Computed values

K3 Rb1 Sn2 Zn2 (Pm, No. 6)
functional: r²SCAN with spin–orbit coupling
r²SCAN energy gap with spin-orbit interaction: 0.49 eV

K5AuP2 (P63/mmc)
functional: r²SCAN+rVV10 shifted to the HSE06 gap
calculated absorption threshold measured from the band-gap energy: 0.47 eV
direct absorption onset at α = 10 μm⁻¹: 2.27 eV
absorption coefficient at 589 nm from direct transitions: 3.8 per μm
theoretical maximum power conversion efficiency of a 0.5 μm thick solar cell from direct absorption: 21.4 %

Pd1 Rh1 Te4 (P2/m, No. 10)
functional: r²SCAN+rVV10
unscreened plasma frequency: 4.44 eV
square root of the mean-square Fermi velocity: 7.65 ×10⁵ m/s
λ × ρ$_{0}$: 20.2 ×10⁻¹⁶ Ω m²
smallest principal plasma frequency: 3.55 eV
highest plasma frequency ω$_{p}$ in any direction: 5.02 eV
ρλ product along the best axis: 15.6 ×10⁻¹⁶ Ω m²

Ag6Zn3Al2 (R-3m)
functional: DFT (r2SCAN)
imaginary part of the interband dielectric function at 3 eV: 8.4
imaginary part of the interband dielectric function at 5 eV: 3.5

Cl6 Hg2 Mn1 (C2/m, No. 12)
functional: r²SCAN+U+rVV10
effective mass of electrons: 0.43 mₑ

Ga6 Ir5 Ru1 (Immm, No. 71)
functional: DFT (r2SCAN)
average atomic basin volume of ruthenium from Bader analysis: 15.8 Å3
average atomic basin volume of iridium from Bader analysis: 18.0 Å3
average atomic basin volume of gallium from Bader analysis: 9.8 Å3

Sb1 Sc6 Te2 (Pnma, No. 62)
functional: DFT (r2SCAN)
5s orbital population per Te atom (occupied states): 1.7
Te 5s-band center vs. E$_{F}$ (occupied states): -12.68 eV
5p orbital population per Te atom (occupied states): 4.6
Te 5p-band center vs. E$_{F}$ (occupied states): -4.40 eV

Li2SnBr6 (R-3)
functional: r²SCAN+rVV10
effective hole mass parallel to the ab plane: 4.4 mₑ
m*$_{h}$,∥c: 1.1 mₑ

Ba2 O6 Rh1 Sc1 (Fm$\bar{3}$m, No. 225)
functional: DFT (r2SCAN)
average atomic basin volume of barium from Bader analysis: 21.1 Å3
average atomic basin volume of scandium from Bader analysis: 8.2 Å3
average atomic basin volume of rhodium from Bader analysis: 10.0 Å3
average atomic basin volume of oxygen from Bader analysis: 12.3 Å3

Cd1 O6 Pb2 Pu1 (C2/m, No. 12)
functional: r²SCAN+U
net magnetic moment μ: 0.00 μB/atom

AgSbSe2 (R-3m)
functional: DFT (r2SCAN)
nearest-neighbour Ag–Se distance: 2.86 Å
nearest-neighbour Sb–Se distance: 2.90 Å

Ca1 H2 O12 P4 (P2$_{1}$/c, No. 14)
functional: DFT (r2SCAN)
hydrostatic pressure coefficient of the energy gap: 87.4 meV/GPa
calculated band gap volume deformation potential: -2.88 eV
calculated a$_{V}$ (lowest direct gap): -3.03 eV
hydrostatic bulk modulus: 33.0 GPa